Computed values

hexagonal NbAgAu (#194) was studied in MACE-MPA-0 (machine-learned potential), where its elastic stiffness c44 equals 29.77 GPa, its Poisson's ratio (Hill) equals 0.349, its longitudinal acoustic velocity (polycrystalline average) equals 4.239 km s⁻¹, its transverse elastic wave velocity in the polycrystal equals 2.042 km s⁻¹ and its θD from the mean sound velocity equals 263.6 K.

tetragonal WPtCd (#129) (+3% biaxial strain in the (001) plane) was studied in WC, where its electronic DOS in a window of about ±0.2 eV centered on the Fermi energy equals 0.562 states/eV per atom.

Within PBEsol+D3(BJ), tetragonal SrLa2ZnO5 (#140) (remark: doubtful: it includes the strain energy of another functional's geometry) is found to have a formation energy from the elements of -2.95 eV atom⁻¹.

CsCl-type NiMn (+3% uniaxial strain along [001]) was studied in BLYP (remark: without LO-TO splitting), where its maximum zone-center phonon frequency (no LO-TO splitting) equals 214 1/cm.

ZnSe was studied in hybrid DFT (HSE06), where its computed smallest valence-to-conduction band gap at the same k-point equals 2.426 eV. As measured, ZnSe (F-43m) has a band gap of 2.7 eV (p-type).

orthorhombic AgAu2Cu5 (#65) was studied in HISS, where its electronic DOS in a window of about ±0.4 eV centered on the Fermi energy equals 0.206 states/eV per atom and its mixing enthalpy with respect to Cmmm Au3Cu5 and Cmmm Ag3Cu5 equals -15.30 meV atom⁻¹.

orthorhombic HgZn3SeTe3 (#25) (+2.25% shear strain between [100] and [010]) was studied in HISS+SOC, where its computed Eg equals 1.40 eV.

Within DFT (PBEsol), monoclinic BaAgIBr2 (#12) is found to have an electron band mass of 0.30 m₀.

Within rVV10, monoclinic MnSnS4 (#10) is found to have a K0 of 42 GPa.

Within hybrid DFT (HSE06), monoclinic W6AlGa2C3 (#8) is found to have a formation energy from the elements of 0.09 eV atom⁻¹.

Within vdW-DF3-opt1, rhombohedral ordered Ga2Se0.5Te2.5 (#166) (remark: doubtful: it relaxed to a cell whose proportions differ from the given one's by over 8%) is found to have a volume of 25.2 Å^3/atom.

Within DFT (PBEsol), trigonal ordered AlAs0.5Sb0.5 (#156) (-2.4% biaxial strain in the (10-10) plane) is found to have a strain-induced change in total energy of 11.91 meV atom⁻¹ and an average in-plane normal stress (+ tensile, − compressive) of -3.071 GPa.

Within hybrid DFT (HSE06), VTaNbIr (F-43m) (on the lattice of TiTaNbIr) is found to have an electronic DOS in a window of about ±0.2 eV centered on the Fermi energy of 0.192 states/eV per atom.

Within PET-OMAD-S+D3(BJ) (machine-learned potential), Ag4TeSe (P21) (remark: doubtful: it relaxed to a cell whose proportions differ from the given one's by over 8%) is found to have a transverse elastic wave velocity in the polycrystal of 1.417 km s⁻¹ and a θD from the mean sound velocity of 178.0 K.

hexagonal NaAuF2 (#194) was studied in PET-MAD-S 1.6 (machine-learned potential), where its frequency of the lowest Γ-point optical mode (negative values denote imaginary frequencies) equals -55.97 1/cm.

rhombohedral WTe3Se8 (#166) (at 2 GPa) was studied in rVV10, where its computed Eg equals 0.00 eV.